crystal  space group  system  functional  result
yttrium gallium telluride (Y<sub>4</sub>GaTe<sub>3</sub>)  I-43m, #217  -  r2SCAN meta-GGA  bulk modulus 59 GPa
lithium yttrium indium sulfide (Li<sub>3</sub>YIn<sub>2</sub>S<sub>6</sub>)  C2/m, #12  -  HSE06+D3  theoretical least direct gap 3.00 eV; theoretical band gap with spin-orbit coupling 2.88 eV; density 4.08 g/cm³; energy above competing phases 17 meV/atom
Mg8Ni15RuIn8  F-43m  (110) surface  RPBE  adsorption energy of N by RPBE -0.69 eV; adsorption energy of O by RPBE -0.65 eV; adsorption energy of N less that of O by RPBE -0.04 eV
(1 0 0)-oriented α-arsenic(III) telluride surface  C2/m, #12  -  r2SCAN+rVV10  ionization potential 4.9 eV
LiInO2  R-3m  -  a fit to the RPA's screening (on r2SCAN's bands)  inverse range of the screening 1.41 Å⁻¹
rubidium rhodium iodide (Rb<sub>3</sub>Rh<sub>2</sub>I<sub>9</sub>)  P6<sub>3</sub>/mmc, #194  start: r²SCAN  G₀W₀@r2SCAN  least direct gap by G0W0 from r2SCAN 2.42 eV; excess of the least direct gap over the band gap by G0W0 from r2SCAN 0.03 eV
LiGaSe2  P41212  (100) surface  r2SCAN+rVV10  surface energy 0.4 J/m²
KSiB<sub>3</sub>  R-3m, #166  -  r2SCAN+rVV10  net magnetic moment 0.0 μB per atom